HSE06 predicts that Be2ThTe4 (Cccm) has a calculated E_g of 1.21 eV.
G0W0 with spin-orbit coupling gives cesium cadmium oxide (Cs2CdO2) (I4/mmm) a calculated E_g of 3.84 eV.
HSE06 predicts that HgNbO3 (P21/c) has a calculated E_g of 2.57 eV.
HSE06 gives Sb4Te3 (R-3m) a calculated E_g of 0.00 eV.
HSE06 predicts that lithium barium cadmium phosphide (Li3BaCd2P3) (R3m) has a calculated E_g of 1.38 eV.
HSE06 predicts that CaAg2SnPo4 (I-42m) has a calculated E_g of 0.55 eV.
HSE06 gives Bi2CdHfO6 (Pc) a calculated E_g of 4.12 eV.
HSE06 predicts that potassium thallium aluminum telluride (KTlAl2Te4) (Cc) has a calculated E_g of 2.36 eV.